Simulation summary

- the transition state for diffusion of F into the Si-terminated NiSi2(111) surface, 2.0 F atoms/nm², between its most stable site on the surface and that up to 2.58 Å deep: rev-vdW-DF2 (remark: a whole plane shifted sideways, so it may depend on the slab's size) greatest distance moved by a host atom 0.51 Å, strain energy in the host matrix 1.73 eV
- transition-state structure for O diffusing into IrSi(011) (Si termination), axes b < a < c, the most weakly bound atom of an adsorbed layer of 5.1 O atoms/nm² (4 per cell), with the others left on the surface, between its most stable site up to 2.15 Å deep and that 2.15 to 4.3 Å deep: rev-vdW-DF2 (remark: the layer reconstructs the surface, and other reconstructions may be lower; a whole plane shifted sideways, so it may depend on the slab's size; the saddle leads to a state with a displaced host atom; the saddle leads to a state with another adatom moved) largest shift in a host atom's position caused by all oxygen atoms in the cell 1.65 Å
- Ni/Si-terminated NiSi(111) with H in a subsurface interstitial position, axes b < a < c, the most weakly bound atom of an adsorbed layer of 10.4 H atoms/nm² (8 per cell), with the others left on the surface, most stable site 2.15 to 4.3 Å deep: rev-vdW-DF2 largest shift in a host atom's position caused by all hydrogen atoms in the cell 0.51 Å, lattice distortion energy of the host per cell, induced by all H atoms together 1.08 eV
- the transition state for diffusion of C into the Si-terminated C54-TiSi2(111) surface, axes a < b < c, 1.5 C atoms/nm², between its most stable site on the surface and that up to 2.15 Å deep: rev-vdW-DF2 (remark: the clean surface is partly reconstructed) greatest distance moved by a host atom 0.92 Å, strain energy in the host matrix 1.77 eV
- activated complex for oxygen diffusion into the (110) face of CoAl terminated by aluminum and cobalt, the most weakly bound atom of an adsorbed layer of 10.3 O atoms/nm² (7 per cell), with the others left on the surface, between its most stable site up to 2.15 Å deep and that 2.15 to 4.3 Å deep: rev-vdW-DF2 largest shift in a host atom's position caused by all oxygen atoms in the cell 1.07 Å, lattice distortion energy of the host per cell, induced by all O atoms together 4.01 eV
- interstitial hydrogen impurity just beneath the (0001) face of ruthenium, the most weakly bound atom of an adsorbed layer of 15.7 H atoms/nm² (9 per cell), with the others left on the surface, most stable site up to 2.15 Å deep: rev-vdW-DF2 largest shift in a host atom's position caused by all hydrogen atoms in the cell 0.09 Å, lattice distortion energy of the host per cell, induced by all H atoms together 0.27 eV
- subsurface interstitial H under the Si-terminated tetragonal WSi2(112) surface, the most weakly bound atom of an adsorbed layer of 9.7 H atoms/nm² (8 per cell), with the others left on the surface, most stable site up to 2.15 Å deep: rev-vdW-DF2 largest shift in a host atom's position caused by all hydrogen atoms in the cell 0.54 Å, lattice distortion energy of the host per cell, induced by all H atoms together 0.77 eV
- atomic N on the Rh(111) surface, the most weakly bound atom of an adsorbed layer of 5.3 N atoms/nm² (3 per cell), with the others left on the surface, most stable site: rev-vdW-DF2 largest shift in a host atom's position caused by all nitrogen atoms in the cell 0.08 Å, lattice distortion energy of the host per cell, induced by all N atoms together 0.29 eV